We ran r²SCAN + T-matrix and Boltzmann transport on substitutional As in silicon (defect charge +1, concentration 1e20 cm⁻³, carrier-phonon scattering not included) (remark: this method missed its lab check on dopants that give free carriers) and found that its average phonon-defect relaxation rate 1/τ at 1 THz, force-constant change only is 0.00080 ns⁻¹, its average phonon-defect relaxation rate 1/τ at 1.5 THz, force-constant change only is 0.0062 ns⁻¹, its average phonon-defect relaxation rate 1/τ at 2 THz, force-constant change only is 0.028 ns⁻¹, its average phonon-defect relaxation rate 1/τ at 3 THz, force-constant change only is 0.30 ns⁻¹, its average phonon-defect relaxation rate 1/τ at 4 THz, force-constant change only is 3.6 ns⁻¹ and its average phonon-defect relaxation rate 1/τ at 6 THz, force-constant change only is 2.5 ns⁻¹.

When an O atom (bonded to 2 Ga and 2 Zn; 3.81 Å from the defect) at interstitial H (charge +1; as a hydroxyl; nearest metals Ga at 2.4 Å, Ga at 2.6 Å, Zn at 2.6 Å, Zn at 2.6 Å and Zn at 2.6 Å) in gallium zinc oxide (amorphous, 1 Ga per 1 Zn) is calculated with r2SCAN (remark: not checked against measurements; a learned potential made the glass; includes a lasting rearrangement of the glass; without the cell's charged background, about 0.2 eV higher per unit of positive charge; with the core hole its sign may differ), the initial-state O 1s binding energy relative to the average for oxygen in the defect-free film is 0.16 eV and the initial-state O 1s core-level binding energy shift relative to the same atom in the defect-free structure is 0.22 eV.

When oxygen interstitial defect in amorphous In-Ga-Zn oxide of metal composition In:Ga:Zn = 1:3:2 (site whose relaxed q = 0 state is a peroxy group, bonds in Å: first O to Ga 1.89 and In 2.13, second O to Ga 1.93 and In 2.55) is calculated with HSE06 (relaxed in HSE06) (remark: a learned potential made the glass; not checked against measurements, and a related check on crystals missed; the RPA puts such levels lower in energy; one site in one model), the transition level (2−/0) below E_c is 1.24 eV.

When Rh(CH₂CHCH₂)₃(ads) on CH₂CHCH₂-precovered Rh(111) with a CH₂CHCH₂ areal density of 1.9 × 10^14 cm⁻² (A = 1.57 nm²) is calculated with RPBE//rev-vdW-DF2 (remark: the same calculation in rev-vdW-DF2 missed its lab check on clean surfaces; it may split as it lands; it binds differently on the clean surface), the change in adsorption energy relative to the clean surface (positive = weaker binding) is 0.26 eV.

When single K atom on freestanding 1T-TiS₂ monolayer with two S vacancies at nearest sites on opposite faces (at its landing site) is calculated with r²SCAN+rVV10 (remark: this method missed its lab check), the atom–sheet distance, measured from the sheet's mid-plane is 2.93 Å.

We ran PBEsol on atomic sulfur adsorbed on the (111) surface of silver in Fm-3m (unreconstructed (557) vicinal, 14.1 Å wide terraces separated by A steps (close-packed, square microfacets), S in mid-terrace fcc hollows with 3 bonds to terrace Ag, S–S spacing 8.6 Å parallel to the steps) and found that its z − z(unrelaxed terrace) is 1.68 Å and its minimum S-Ag distance is 2.41 Å.

We ran PBE0-D3(BJ)//ωB97X-D3(BJ) on the gas-phase dissociative ionization e⁻ + AlOBr → AlO + Br⁺ + 2 e⁻ (remark: not checked against measurements) and found that its 0 K thermochemical threshold energy is 15.39 eV.

When the gas-phase reaction SiCl(CH3)3 + cyclo[NHSiH2NHSiH2] → Si(CH3)3(cyclo[NSiH2NHSiH2]) + HCl (second reactant: a molecular model of a silazane ring of two Si; surface modeled: silicon nitride) is calculated with PW6B95-D3(BJ)//ωB97X-D3(BJ) (remark: not checked against measurements; a structure keeps a stray imaginary mode), the 298 K activation enthalpy for the singlet channel measured from the separated-reactant asymptote is 104.6 kJ/mol.

We ran rev-vdW-DF2 on Al(CH₃)₃ adsorbed on Mo(110) with an F precoverage of 7.1 nm⁻² (A = 1.12 nm²) (remark: the layer rearranges into a higher form than its reference, and a lower one may exist) and found that its adsorption-induced work function shift Δφ is -0.84 eV and its highest-frequency harmonic mode of the adsorbate is 3021 cm-1.

When Sc3PbC in Pm-3m (r2SCAN structure) is calculated with r²SCAN + Boltzmann transport with a constant relaxation time (remark: this method missed its lab check on Hall coefficients for a constant mean free path), the low-field Hall coefficient R_0 at T = 295 K is -4.39 ×10⁻¹⁰ m³/C.

We ran scalar-relativistic r²SCAN on the isolated neutral Ti–Ga diatomic system (for the lowest-energy unrestricted determinant found) and found that its net number of unpaired electrons at 0.6 Å is 3, its net number of unpaired electrons at 0.7 Å is 3, its net number of unpaired electrons at 0.8 Å is 3, its net number of unpaired electrons at 0.9 Å is 3, its net number of unpaired electrons at 1 Å is 3 and its net number of unpaired electrons at 1.1 Å is 1.

We ran RPBE + dilute-defect thermodynamics on Ta on the Si site in ditantalum silicide in I4/mcm (remark: not checked against measurements) and found that its Arrhenius formation energy at 300 °C at exact stoichiometry is 3.32 eV, its apparent activation energy of defect formation at 300 °C for a 0.2 at.% Si excess is 5.73 eV and its apparent activation energy of defect formation at 300 °C for a 0.2 at.% Ta excess is -0.02 eV.

We ran DLPNO-CCSD(T)/CBS//B3LYP-D4 plus ωB97M-V/SMD solvation on the aqueous oxidation of the Si-H bond of Si(NH2)3-H (a cluster model of hydrogen-rich nitride or polysilazane) by H2O2 (1 M etchant, +3 explicit H2O, multi-step oxidation) (remark: this method missed its lab check; probably overstates the barrier, as another protonated group would leave first) and found that its Gibbs free energy of activation ΔG‡ at 25 °C for the greatest climb from the reactants or any previously reached minimum is 71.7 kJ/mol and its common logarithm of the transition-state theory (TST) rate per bond per second in 1 molar etchant at 25 °C is 0.2.

We ran r2SCAN on N in an interstitial position in cubic boron arsenide in F-43m (in the q = -1 charge state) (remark: rough, as an atom is too loosely held to be harmonic) and found that its minimum principal value of the onsite force-constant tensor Φ_ii of the nitrogen atom is 1.3 eV/Å², its N self-force constant in the principal direction of intermediate stiffness is 13.1 eV/Å² and its maximum principal value of the onsite force-constant tensor Φ_ii of the nitrogen atom is 66.2 eV/Å².

When the H-Ge pair (Hᵢ–Ge_Ga) in gallium nitride (spin magnetic moments of 0 and 1 μB in charge states +2 and +1, respectively, metastable in charge state +2) is calculated with HISS (remark: one charge is never the lowest (negative U); the pair isn't bound at some charges; from an extrapolated curve; such values missed their lab check), the E(q = +1, R_eq of q = +2) − E(q = +1, R_eq of q = +1) is 2.15 eV and the mean number of phonons emitted (Huang–Rhys factor) on relaxing in charge state +1 from the charge +2 geometry is 66.

When a H-on-Sb substitution in gallium antimonide (charge state -2, H relaxed off-center, resembling an interstitial–vacancy pair) is calculated with r2SCAN, the off-center displacement of H is 1.29 Å.

When a Zn atom (bonded to 5 O at 1.97 to 2.28 Å) in amorphous multicomponent oxide with In, Ga and Zn cations in a mole ratio of 2:3:1 (defect-free, melt-quenched sample 1) is calculated with HSE06 on r²SCAN geometries (remark: such values missed their lab check; a learned potential made the glass; the sign means little, as η is near 1), the ⁶⁷Zn quadrupolar coupling constant C_Q is -17.1 MHz.

When the etch step *In + *OH + HI(g) → *In-I + H2O(g) (HI turning OH into H2O, with its I going to In) on a-InGaZnO₄ with 6.9 OH/nm² (cell area 1.16 nm²) is calculated with ωB97M-V//r²SCAN+rVV10 (remark: not checked against measurements; one patch of a glass that a learned potential made; the surface is metastable, as it has a lower form), the E_ads of the reactant prior to reaction (more negative = stronger binding) is -0.44 eV, the ΔE_r from isolated reactants to desorbed products is -1.22 eV, the best-site net reaction energy including product desorption, relative to the separated reactants is -1.39 eV and the energy of reaction from the isolated reactants to the adsorbed products, without desorption is -1.69 eV.

When BaIn2 in Imma (r2SCAN structure, axes a < b < c) is calculated with PBEsol, the ρλ along the a axis at constant λ is 36.6 ×10⁻¹⁶ Ω m², the (ρ₀λ)_b, constant mean free path is 66.6 ×10⁻¹⁶ Ω m², the resistivity–mean free path product for transport along c, constant-λ approximation is 61.8 ×10⁻¹⁶ Ω m² and the ρ×λ figure of merit (constant mean free path, from the isotropic average of the conductivity tensor) is 51.2 ×10⁻¹⁶ Ω m².

When an O atom (bonded to 1 In and 2 Zn; 3.11 Å from the defect) at interstitial H (charge -1; as a hydroxyl; nearest metals Zn at 2.2 Å, Zn at 2.3 Å, In at 2.5 Å, Zn at 2.7 Å and Zn at 2.9 Å) in amorphous In-Ga-Zn oxide (In:Ga:Zn = 1:1:4) is calculated with HSE06 on r²SCAN geometries (remark: such values missed their lab check; a learned potential made the glass; metals trap two of the electrons, and in HSE06 such forms are almost never as stable as charge +1; includes a lasting rearrangement of the glass), the ¹⁷O quadrupolar coupling constant C_Q is 3.93 MHz.

We ran PBEsol on the band of the in-plane vibration of H bonded to three W (mixed with the up-and-down vibration of H bonded to three W; the higher in wavenumber of 2 such; 2 modes per cell) at the reacting site after the step H2 → H* + H* (H2 dissociates at a bond to H) on bare W(110) (1.1 nm² cell) (remark: not checked against measurements; the product may have lower forms) and found that its IR intensity per cell from the dynamic dipole normal to the surface is 0.1 km/mol.

We ran HSE06 on r²SCAN geometries on an In atom (bonded to 6 O at 2.08 to 2.37 Å) in amorphous multicomponent oxide with In, Ga and Zn cations in a mole ratio of 1:2:1 (defect-free, melt-quenched sample 1) (remark: such values missed their lab check, which had only other elements; a learned potential made the glass) and found that its ¹¹⁵In nuclear quadrupole coupling constant (C_Q) is 241 MHz.

When a vacuum-separated HfO₂ (-101) slab containing 8 cation layers and constructed from the monoclinic structure (space group P21/c) (1 × (O → NH) per face per cell, cell area 35 Å²) is calculated with PBEsol on r²SCAN+rVV10 geometries (remark: not checked against measurements; sensitive to the arrangement of H), the vacuum-level difference ΔE_vac between the two sides (absolute value) is 0.00 eV.

We ran harmonic transition-state theory on optB88-vdW//rev-vdW-DF2 on the elementary step Sc(C₂H₅)I₂* → ScI₂* + C₂H₅* on Al₃Sc(111) with mixed Al/Sc termination (remark: the same calculation in rev-vdW-DF2 missed its lab check on barriers) and found that its log10 k_fwd (s⁻¹) at 200 °C is 6.6, its log10 k_fwd (s⁻¹) at 300 °C is 7.7, its log10 k_fwd (s⁻¹) at 400 °C is 8.5 and its log10 of the reverse rate coefficient in s⁻¹ per surface site at 300 °C, for unit coverages of the reacting species is 10.4.